{"compound": "lanthanum copper nitride (La2CuN3)", "space_group": "Immm, No. 71", "method": "SevenNet-0 (machine-learned potential)", "ΔHf [eV/atom]": -0.8}
{"compound": "tin rhenium sulfide (SnReS4)", "space_group": "P3m1, No. 156", "method": "optB86b-vdW", "ΔHf [eV/atom]": -0.4}
{"compound": "TeSe2", "space_group": "C2", "method": "r2SCAN+D3(BJ)", "ΔHf [eV/atom]": 0.0}
{"compound": "platinum silver selenide (Pt5AgSe)", "space_group": "P4/mmm, No. 123", "method": "GGA-PBEsol", "ΔHf [eV/atom]": 0.1}
{"compound": "Ag3 Bi1 Na1 Rb2 Sb1", "space_group": "R3m, No. 160", "method": "GGA-PBEsol", "ΔHf [eV/atom]": -0.2}
{"compound": "cadmium zinc mercury telluride (CdZn2HgTe4)", "space_group": "I-4, No. 82", "method": "HSE", "ΔHf [eV/atom]": -0.5}
{"compound": "tantalum molybdenum carbide (TaMoC2)", "space_group": "P-6m2, No. 187", "method": "RPA@r2SCAN", "ΔHf [eV/atom]": -0.2}
{"compound": "RuCo2PtRh2Al6", "space_group": "Pmm2", "method": "GGA-PBEsol", "ΔHf [eV/atom]": -0.9}